1. α-cristobalite SiO₂(101) with single silanols (one OH per surface Si) at 4.9 per nm², reaction O-H* + HfCp(NMe2)3 → O-Hf(NMe2)3* + CpH (first ligand exchange), 1.63 nm² cell: RPBE//r2SCAN+rVV10 (remark: r2SCAN+rVV10 missed its lab check on barriers; a higher saddle may lie on the way; other bonds change too) reverse barrier height with respect to the products in their adsorbed state 1.54 eV
2. hydrogen-passivated (2×1) reconstruction of the silicon (001) surface, outside the reaction site, reaction SiH2CH3* + H* → SiH2* + CH4(g) (elimination from an adsorbed fragment; the group's CH3 leaves with the other site's H) at the two atoms of one dimer (Si-SiH2CH3 and Si-H), 2.36 nm² cell: RPBE//r2SCAN+rVV10 (remark: not checked against measurements; may be too high, as the path was followed without spin; the path's product lies well above the lowest) reverse barrier height with respect to the products in their adsorbed state 0.71 eV